Simulation summary

Crystal  Space group  System  Method  Remark  Result
SiO₂ layer on the (110) surface of silicon  -  Si atom (bonded to 4 Si at 2.35 to 2.36 Å; 8.6 Å into the Si from the interface) in a stack  DFT-HSE06  one small model of the interface  IAO-derived net atomic charge q(Si) in the ground state 0.00 e
Σ3 asymmetric tilt GB in fcc Rh, (775̄) plane of one grain facing (1̄ 1̄ 11) of the other, tilt axis [11̄0]  -  -  DFT-PBEsol  not checked against measurements  work of separation per unit area 4.20 J/m^2
the gas-phase dissociative ionization e⁻ + ZrCpMe2 → ZrCpMe⁺ + CH3 + 2 e⁻  -  -  CCSD(T)//ωB97X-D3(BJ)  not checked against measurements  thermochemical threshold at 0 K 8.81 eV
gaseous CClBrI2  -  name: bromochlorodiiodomethane  ωB97M-V//ωB97X-D3(BJ)  -  I 5p contribution to the hole orbital after ionisation without geometry relaxation 96 %; r_rms (ionized orbital, vertical ionization) 2.3 Å
monoclinic zirconium oxide  -  point defect Ca_Zr, total spin moment of 0 μB in the 0 charge state and 1 μB in the -1 charge state  DFT-r2SCAN  one charge is never the lowest (negative U)  ΔQ in the one-dimensional configuration coordinate diagram (0/-1) 6.95 amu^½ Å; max. atomic displacement, 0/-1 1.36 Å
monoclinic hafnium dioxide  P2₁/c  N_O-N_O, q = +1, 3-coordinate O site, point group C1  RPBE at r2SCAN's lattice  -  d(N–N) at the defect 1.373 Å
a single Al adatom on bare RuAl(110)  -  -  transition-state theory on r2SCAN+rVV10 with rev-vdW-DF2's prefactor  this method missed its lab check on barriers; the program warned about an electronic state; the slab's magnetism may be an artefact  single-path hopping rate in the most favorable direction at 25 °C 0.066 s⁻¹; single-path hopping rate in the most favorable direction at 100 °C 50 s⁻¹; single-path hopping rate in the most favorable direction at 250 °C 99000 s⁻¹; single-path hopping rate in the most favorable direction at 400 °C 6.6e+06 s⁻¹
tetragonal (P42/nmc) Hf₀.₅Zr₀.₅O₂ doped with 6.25 at.% Ti (cation basis)  -  film constrained in plane to the (111) net of the polar phase, biaxially strained by 0%, own lowest-energy orientation, alloy modeled by one Hf₁₅Zr₁₅Ti₂O₆₄ SQS  DFT-r2SCAN  the same calculation in r2SCAN+rVV10 missed its lab check; the tetragonal cell is distorted, and is tetragonal only on average  mean strain-clamped static permittivity, electronic plus ionic 42.5; static permittivity normal to the film at fixed strain, with its fourfold axis at about 55° to the film's normal 35.4; lowest principal low-frequency permittivity at constant strain, electronic plus ionic 18.9; middle eigenvalue of the static dielectric tensor at fixed strain 40.9; largest principal static ε_r at constant strain 67.7
Be + Pt system (two neutral atoms in free space)  -  lowest potential curve found, separated-atom asymptote set to zero  scalar-relativistic CCSD(T)  not checked against measurements  E_int at R = 0.15 Å 9049.8 eV; E_int at R = 0.2 Å 4992.6 eV; E_int at R = 0.25 Å 3056.9 eV; E_int at R = 0.3 Å 2008.0 eV; E_int at R = 0.35 Å 1369.1 eV; E_int at R = 0.4 Å 955.5 eV
B1 magnesium monoxide  -  Va_O-Va_O, charge +1, spin 1/2, about D2h symmetry, nucleus: Mg with 4 O at 2.05 to 2.11 Å, 3.03 Å from the atom with the most spin, mean of 2 alike  DFT-HSE06  the isotropic part lacks core polarization  magnesium-25 hyperfine interaction along the principal axis of weakest coupling 13.3 MHz; ²⁵Mg A-tensor eigenvalue ranked second by absolute value 17.0 MHz; largest-magnitude principal value of the ²⁵Mg hyperfine tensor 18.6 MHz
thermal ALD of Ir on Ir(111) using sequential pulses of (MeCp)Ir(CHD), HI and H₂  -  doses: 10 Pa for 2 s then 100 Pa for 10 s then 100 Pa for 10 s, with 5 s purges, chd: 1,3-cyclohexadiene  a mean-field microkinetic model on rev-vdW-DF2 (worse than guessing on published processes)  this model missed its lab check; the model has no sink for the precursor's carbon, so any that stays limits growth; by-products leave only because the model's crowding weakens their binding; self-limited growth, with solid C favoured  net Ir loading per cycle at T = 400 °C 0.94 atoms/nm²
elementary step SiH* → H* + Si* on the Si-terminated NbSi₂(101̄2) slab  -  -  harmonic transition-state theory on optB88-vdW//rev-vdW-DF2  the same calculation in rev-vdW-DF2 missed its lab check on barriers  log10 k_fwd (s⁻¹) at 200 °C 5.7; log10 k_fwd (s⁻¹) at 300 °C 7.1; log10 k_fwd (s⁻¹) at 400 °C 8.1; log10 of the reverse reaction rate per site in s⁻¹ at unit coverages and 300 °C 6.7
W in place of one Ta atom 4.6 Å below the Ta(110) surface  -  -  rev-vdW-DF2  this method missed its lab check on pure metals  energy to replace one tantalum atom with tungsten using the elemental solids as reservoirs -0.22 eV
adsorbate-free Si₀.₅Ge₀.₅(001)-(2×1)  -  reaction SiH3CH3(g) → SiH2CH3* + H* (dissociative adsorption) at the two atoms of one dimer (bare Si and bare Si), A = 2.46 nm² per surface cell  r2SCAN+rVV10  one random arrangement of the alloy  ZPE(TS) − ZPE(adsorbed state) -0.02 eV; change in the transition-state energy on including ZPE, versus separated reactants 0.00 eV; ZPE shift of the initial-state adsorption energy (before reaction) 0.02 eV; change in the product's energy relative to the separated reactants on including ZPE 0.04 eV
gas-phase reaction AsH3 + H2O → AsH2(OH) + H2  -  -  transition-state theory on PBE0-D3(BJ)  not checked against measurements; the barrier from the reactants' complex may be much higher  log10 of the rate per molecule in s⁻¹ at a co-reactant partial pressure of 100 Pa and 200 °C -22.6; log10 of the rate per molecule in s⁻¹ at a co-reactant partial pressure of 100 Pa and 300 °C -18.1; log10 of the rate per molecule in s⁻¹ at a co-reactant partial pressure of 100 Pa and 400 °C -14.9
reaction 4 RuAl(s) + [Al(N(CH3)2)3]2(g) → 6 AlN(s) + 4 Ru(s) + 3 C(s) + 9 CH4(g)  -  -  r2SCAN+rVV10//rev-vdW-DF2  this method missed its lab check, putting depositions too far uphill  electronic contribution to the reaction energy -14.42 eV; reaction Gibbs energy at 200 °C with all gaseous species at partial pressures of 1 bar -19.75 eV; reaction Gibbs energy at 300 °C with all gaseous species at partial pressures of 1 bar -20.69 eV; reaction Gibbs energy at 400 °C with all gaseous species at partial pressures of 1 bar -21.61 eV
bare NiAl(110)  -  surface Al atom (bonded to 6 Ni and 3 Al, and to Cl and Mo of the adsorbate; 0.1 Å above the adsorbate-free surface's top heavy atom) beside reacted MoOCl4 (split into Cl3MoO (on Al and Ni) and Cl (on Al and Ni)), coverage 1.08 per nm²  PBEsol ΔSCF on r2SCAN+rVV10 geometries  its lab check passed, but had no case like this; other products may be lower  E_B(Al 2p3/2) − E_B(substrate Al 2p3/2) 0.48 eV
In-Ga-Zn oxide (amorphous, 3:1:2 metal atomic ratio)  -  O atom (bonded to 3 In; 3.53 Å from the defect) at interstitial H (charge -1; as H on metal; nearest metals Zn at 1.7 Å, Zn at 1.7 Å, In at 3.0 Å, In at 3.2 Å and Ga at 3.3 Å)  HSE06 on r2SCAN geometries  such values missed their lab check; a learned potential made the glass; the structure isn't a minimum in HSE06; usually not the lowest form at this charge; includes a lasting rearrangement of the glass  NQCC C_Q for ¹⁷O 6.33 MHz
diamond cubic elemental silicon  Fd3̄m  substitutional vanadium atom, charge 0, spin 1/2, about D2d symmetry, nucleus: Si with 3 Si at 2.35 Å and 1 V at 2.45 Å, 2.45 Å from the atom with the most spin, mean of 4 alike  DFT-HSE06  the ground state is unsure; sensitive to the k-mesh; the isotropic part lacks core polarization  ²⁹Si a_iso 97.5 MHz; axial component b of the ²⁹Si hyperfine tensor (A∥ = a + 2b) 12.7 MHz
gas-phase electron-impact dissociative ionization CrCl₃ + e⁻ → Cl⁺ + CrCl₂ + 2e⁻  -  -  ωB97M-V//ωB97X-D3(BJ)  not checked against measurements  thermochemical threshold at 0 K 15.81 eV
gas-phase DEA reaction PH₂Br + e⁻ → PH₂ + Br⁻  -  -  CCSD(T)//ωB97X-D3(BJ)  not checked against measurements  thermochemical threshold at 0 K -0.61 eV
In-Ga-Zn oxide (amorphous, 1:1:2 metal atomic ratio)  -  Zn atom (neighbours O at 1.89, 1.94, 2.03 and 2.22 Å; nearest metal Ga at 3.22 Å; 2.47 Å from the defect) at interstitial H (charge +1; as a hydroxyl; nearest metals In at 2.5 Å, Zn at 2.5 Å, Zn at 2.5 Å, Ga at 2.9 Å and In at 3.2 Å)  r2SCAN ΔSCF  not checked against measurements; a learned potential made the glass; without the cell's charged background, about 0.2 eV higher per unit of positive charge  Zn 2p core-level binding energy shift relative to the Zn average in the defect-free film 0.59 eV
tetragonal PbTiO₃(001) thin film (space group P4mm) with platinum (001) top and bottom electrodes shorted together  -  17 cation planes thick, ending in TiO2, fcc Pt strained to fit the film, abrupt single-domain model, with Zr in place of all the outermost cations at its top interface, polarized toward the top interface, planes counted from the interface that the polarization points away from  r2SCAN+rVV10  not checked against measurements  out-of-plane polar cation–anion displacement in cation layer 7 0.38 Å; out-of-plane polar cation–anion displacement in cation layer 8 0.54 Å; out-of-plane polar cation–anion displacement in cation layer 9 0.38 Å; out-of-plane polar cation–anion displacement in cation layer 10 0.54 Å; out-of-plane polar cation–anion displacement in cation layer 11 0.38 Å; out-of-plane polar cation–anion displacement in cation layer 12 0.54 Å
hydroxylated α-Al2O3(0001), with 15.3 bridging OH per nm²  -  band of the antisymmetric deformation of CH3 bonded to Si (6 modes per cell) at the reacting site after the step O-H* + SiMe3(NMe2) → O-SiMe3* + HNMe2, 1.4 nm² cell  rev-vdW-DF2  not checked against measurements; the product may have lower forms  infrared intensity I_⊥ (per cell, field perpendicular to the surface plane) 6.0 km/mol